Calculated properties

crystal; theory; length of the new molybdenum–nitrogen bond in the first reaction product [Å]; BO_Mayer(Mo–N) of the new bond in product 1; q_Mo (Hirshfeld, product 1) [e]; r(Al–Cl) for the bond formed in the second product [Å]; Mayer's bond order for the new aluminum-chlorine bond in the second-listed product; Hirshfeld charge on Al in the second product [e]
gas-phase ligand exchange MoOCl4 + Al(N(CH3)2)3 → MoO(N(CH3)2)Cl3 + Al(N(CH3)2)2Cl; ωB97X-D3(BJ); 1.86; 1.27; 0.80; 2.10; 1.13; 0.57